Q: What does HSE06 give for a (010) film of MgSc3Zn (about 10 Å thick ({001} on the underlying tetragonal axes), with Li for the outermost Sc)?
A: The DOS near E_F (about ±0.2 eV) is 0.531 states/eV per atom.

Task: estimate the r2SCAN result for RuFeSc10 (space group P-1).
Answer: DOS near E_F (about ±0.4 eV) 1.066 states/eV per atom, Hill-averaged shear modulus G_H 36.46 GPa, Hill Young's modulus E_H 92.25 GPa, excess enthalpy over a mechanical mixture of C2/m Sc5Fe and C2/m Sc5Ru 2.109 meV atom⁻¹, ν_H 0.265 and polycrystalline P-wave velocity 5.457 km/s